First-principles data

Within r2SCAN, GaLiK₂F₆ (P4/mmm, #123) is found to have a static dielectric constant of 9.4. Within r²SCAN+rVV10, GeOSe (Cmc2₁, #36) is found to have a static dielectric constant of 7.7. Within r2SCAN, CuLuTeSe (P3m1, #156) is found to have a static dielectric constant of 16.2. Within r2SCAN, Pb(HCO₂)₂ (lead diformate) (P2₁2₁2, #18) is found to have a static dielectric constant of 14.7. KAg2P (Fddd) was studied in r²SCAN+rVV10, where its static dielectric constant equals 15.4. SrGeO₃ (strontium metagermanate) (Pm-3m, #221) was studied in r2SCAN, where its static dielectric constant equals 20.4. In experiments on it, the static permittivity is 100 (perovskite, approximate, powdered compact, capacitance at 100 kHz, decompressed high-pressure phase, far-IR reflectivity and capacitance). SnBaK₂S₄ (Cm, #8) was studied in r²SCAN+rVV10, where its static dielectric constant equals 9.0. Within r²SCAN+rVV10, Mg₃BN₃ (magnesium boronitride) (P-6m2, #187) is found to have a static dielectric constant of 8.7. Within r2SCAN, BiSrO₃ (R3, #146) is found to have a static dielectric constant of 27.7. Within r2SCAN, Mo₃Cs₂O₁₀ (C2/c, #15) is found to have a static dielectric constant of 7.5. Within PBE, Cu2ZnHfTe4 (P-42m) is found to have a static dielectric constant of 9.3. Within HSE06, CsInC₂O₆ (R-3, #148) is found to have a static dielectric constant of 7.2. Within r2SCAN, monoclinic AlNbO4 (C2/m) is found to have a static dielectric constant of 12.4. In the lab, it shows a static permittivity of 12 (ceramic, at microwave frequency). Pd2HgP2S2 (P21/c) was studied in r²SCAN+rVV10, where its static dielectric constant equals 12.4. NaDyTi2O6 (Pmn21) was studied in r2SCAN, where its static dielectric constant equals 82.9. Within r²SCAN+rVV10, PbN₃Br (Pnma, #62) is found to have a static dielectric constant of 32.5. Within r2SCAN, MgNa₂GeO₄ (Pc, #7) is found to have a static dielectric constant of 5.4. Ti₂NdNaO₆ (Pmc2₁, #26) was studied in r2SCAN, where its static dielectric constant equals 75.2. Experiment gives Nd0.5Na0.5TiO3 (alloy, Pnma) a static permittivity of 98 (ceramic, microwave frequency). Na₂SnF₆ (sodium hexafluorostannate(IV)) (Fddd, #70) was studied in r²SCAN+rVV10, where its static dielectric constant equals 3.9. KLiSO4 (P63) was studied in r2SCAN, where its static dielectric constant equals 5.2. Rb₂GeF₆ (rubidium hexafluorogermanate) (P-3m1, #164) was studied in HSE06, where its static dielectric constant equals 7.4. Within r2SCAN, NaAsTe₂ (R-3m, #166) is found to have a static dielectric constant of 112.3. SiO₂ (silicon(IV) oxide) (P6/mmm, #191) was studied in HSE06, where its static dielectric constant equals 3.2. In the lab, SiO2 (amorphous, fused silica) shows a static permittivity of 4 (DC). Within r2SCAN, NaCdVO4 (Cmcm) is found to have a static dielectric constant of 14.2. MgMoO₄ (magnesium molybdate) (Cmcm, #63) was studied in r2SCAN, where its static dielectric constant equals 6.9. Experiment gives MgMoO4 (C2/m) a static permittivity of 7.07 (ceramic, at microwave frequency). La₂MgTiO₆ (lanthanum magnesium titanate) (P2₁/m, #11) was studied in r2SCAN, where its static dielectric constant equals 51.5. Measurements on La(Mg0.5Ti0.5)O3 (alloy) find a static permittivity of 27.6 (ceramic, at 7.1 GHz). Within r²SCAN+rVV10, Ge2TeSe (R3m) is found to have a static dielectric constant of 72.9. RuSi₄P₄ (P1, #1) was studied in r²SCAN+rVV10, where its static dielectric constant equals 16.4. ZrBi₂O₄Cl₂ (P4/mmm, #123) was studied in r²SCAN+rVV10, where its static dielectric constant equals 29.0. fluorite-type strontium dibromide was studied in r²SCAN+rVV10, where its static dielectric constant equals 7.6. Within r2SCAN, Li₃ScB₂O₆ (P-3, #147) is found to have a static dielectric constant of 10.6. Within HSE06+D3, MoTe2 (R3m) is found to have a static dielectric constant of 17.9. Experiment gives MoTe2 (2H, P63/mmc) a static permittivity of 22.3 (in the basal plane, infrared reflectivity).